DFT results

Mg4STe3 (space group R3m, No. 160) / DFT (LDA) / electron effective mass m* 0.21 m_e
InAl2PAs2 (space group I-4m2) / DFT (PBEsol) / electron effective mass m* 0.11 m_e
LaH2Br (space group R-3m, No. 166) / r2SCAN+rVV10 / electron effective mass m* 2.45 m_e
Cd4SbAs3Br4 (space group Cm) / MS1 / electron effective mass m* 0.24 m_e
BaMg2S3 (space group P-3m1) / GLLB-SC / electron effective mass m* 0.52 m_e
In5P4Sb (space group I-4) / DFT (r2SCAN) / electron effective mass m* 0.06 m_e
Bi2MgF12 (space group P-1, No. 2) / r2SCAN+rVV10 / electron effective mass m* 0.92 m_e
AlCd2AsN4 (space group Pmn21, No. 31) / mBJ / electron effective mass m* 0.26 m_e
Al3Ga5TeSe7 (space group P3m1, No. 156) / DFT (LDA) / electron effective mass m* 0.13 m_e
YInO3 (space group Cm) / WC / electron effective mass m* 0.32 m_e
Pb3BeS2Te2 (space group R3m, No. 160) / HSEsol / electron effective mass m* 0.65 m_e
Rb3KCl4F4 (space group Amm2, No. 38) / r2SCAN+rVV10 / electron effective mass m* 1.70 m_e
Ga4CaSr5As8 (space group C2, No. 5) / HISS / electron effective mass m* 0.34 m_e
Rb2YScSeS3 (space group Pm) / DFT (r2SCAN) (remark: doubtful) / electron effective mass m* 0.67 m_e
Hg5S4Te (space group I-4m2) / HISS / electron effective mass m* 0.04 m_e
MgZnGe2As4 (space group I-4) / DFT (LDA) (remark: doubtful: the gap is so narrow that the bands may be inverted) / electron effective mass m* 0.03 m_e